DFT results

Tetrakis(dimethylamido)molybdenum adsorbed on a full inhibitor layer of bis(dimethylamino)dimethylsilane (bound by SiMe2(NMe2)2 + H* → SiC4H12N* + C2H7N; 2.1 per nm²), less one molecule per cell, on amorphous SiO2 with 4.1 OH per nm² (1.45 nm² cell, gas at 10 Pa) was studied in transition-state theory on r2SCAN+rVV10 (remark: not checked against measurements; one patch of a glass that a learned potential made; the reference layer relaxed to a lower form; the slab has a lower form; with estimated vibrations), where its log10 of the fractional coverage of physisorbed or chemisorbed intact molecules in equilibrium with the gas at 250 °C, not counting reactions equals -8.9.